First-principles data

Within PBE0-D3(BJ) on r²SCAN+rVV10 geometries, one CH4 molecule in TiSi2O6 in the amorphous state (at one cell's bottleneck, in a ring of 1 Ti, 5 Si and 6 O atoms, centred 1.81 Å from the nearest atom of the undisturbed glass, closest contact H to O 2.07 Å) (remark: not checked against measurements; a learned potential made the glass) is found to have a percolation barrier for permeation through the glass, measured from the free gas of 1.89 eV and a diffusion activation energy E_D (maximum along the most favourable pathway through the glass, measured from the most stable site) of 2.22 eV.